Simulation summary

clean Ru(0001) surface, Cl atom (in Cl4Ta; bonded to Ta) of the adsorbed product of the step TaCl5 → TaCl4* + Cl*, at a coverage of 0.99/nm²; PBEsol ΔSCF on r²SCAN+rVV10 geometries (remark: not checked against measurements; the product may have lower forms); Cl 2p3/2 BE shift (adsorbate-free surface's work function added, ref. average of the inequivalent Ta-bonded Cl atoms in TaCl5 gas) -2.30 eV
p(2×2)-O/Ir(111) (0.25 ML, fcc hollow), Cl atom (in Cl3Si; bonded to Si, and to Ir of the surface) of reacted SiCl4 (split into Cl3Si (on Ir and O) and Cl (on Ir)), at a coverage of 0.98/nm²; r²SCAN ΔSCF on r²SCAN+rVV10 geometries (remark: not checked against measurements; other products may be lower); Cl 2p3/2 core-electron binding energy shift (ΔCEBE) relative to Cl bound to Si in an isolated SiCl4 molecule once the adsorbate-free substrate's work function is added -1.65 eV; Cl 2p3/2 XPS shift due to initial-state effects, relative to Si-bound Cl in SiCl4 vapor, after adding the work function of the surface without adsorbate 1.05 eV; final-state contribution to the Cl 2p3/2 core-level shift relative to Cl bonded to Si in gas-phase SiCl4, with the work function of the adsorbate-free surface added -2.70 eV